Computed values

Task: estimate the r2SCAN+rVV10 result for ZrNaKCl6 (space group P-31c).
Answer: field gradient Vzz (K) 0.039 ×10²¹ V/m², field gradient's asymmetry (K) 0.00, quadrupole coupling size (K) 0.056 MHz, highest NQR line (K) 0.028 MHz, field gradient Vzz (Na) 0.198 ×10²¹ V/m² and field gradient's asymmetry (Na) 0.00